formula	symmetry	case	observed	theory	remark	computed band-gap energy [eV]
tetragonal SrCo$_{2}$Ge$_{2}$ (1 0 1) surface	I4/mmm	film 3.7 angstroms in thickness	-	GGA-PBE	-	0.00
tetragonal MgAg$_{3}$ (1 0 0) surface	I4/mmm	film 8.2 angstroms in thickness	-	GGA-PBE	-	0.00
tetragonal Mg$_{2}$CdHg$_{2}$S$_{5}$ (1 0 0) surface	I$\bar{4}$m2	film 8.2 angstroms in thickness	-	PBE+D3	doubtful: the cells may differ in a second way, such as a distortion that only some of them made, so their differences needn't come from the stated change	1.65
β-quartz germanium oxide	-	-	GeO2 (rutile, P42/mnm): band gap = 4.68 eV	revPBE	-	3.20